Simulation summary

| Formula | Symmetry | Case | Theory | Work function [eV] |
|---|---|---|---|---|
| (100) Cu3EuPb2Sr2O8 surface | P4/mmm, no. 123 | top layer Pb2Cu2O4, then Sr2EuCuO4 | DFT-r2SCAN | 4.3 |
| YPd2Si2 | I4/mmm | (101) surface, ending in Pd over Si | DFT-r2SCAN | 4.9 |